First-principles data

compound  space group  functional  result
lanthanum ruthenium silicide (La₂Ru₃Si₅)  Ibam  r2SCAN meta-GGA  Im ε_inter at ħω = 3 eV 13; Im ε_inter at ħω = 5 eV 11
La-Pd-Zn-Ga compound La₂PdZn₄Ga₃  P4̄m2  r2SCAN meta-GGA  Im ε_inter at ħω = 0.5 eV 75; Im ε_inter at ħω = 0.75 eV 45; Im ε_inter at ħω = 1 eV 31; Im ε_inter at ħω = 1.25 eV 29; Im ε_inter at ħω = 1.5 eV 26; Im ε_inter at ħω = 2 eV 21